Simulation summary

## Cs2SnBr4I2 (I4/mmm)
BLYP results
me*: 0.41 m₀

## BaLuCuS2Se (Cmcm)
SCAN0 results
theoretical smallest direct gap: 3.010 eV

## Rb2TeO2F4 (I4/m)
DFT-r2SCAN results
median ħω of optical transitions: 12.79 eV

## MgPb2SeTe2 (Immm)
DFT-PBEsol results
atomic volume: 29.5 A^3/atom

## C7H9NO6S (P-1)
r²SCAN+D3(BJ) results
remark: without LO-TO splitting
highest-frequency Γ mode without LO–TO splitting: 3233 cm⁻¹

## La6CoSn2 (P-62m), (0001) in-plane biaxial strain of -0.75%
r²SCAN+rVV10 results
atomic volume: 30.0 A^3/atom

## VPbO2 (R-3m)
DFT-r2SCAN results
net magnetic moment μ: 0.46 μB/atom

## Cs2LiCoF6 (P-3m1)
PBEsol+SOC results
largest atomic spin magnetic moment: 3.045 Bohr magnetons
maximum magnitude of the site-projected orbital moment: 0.384 Bohr magnetons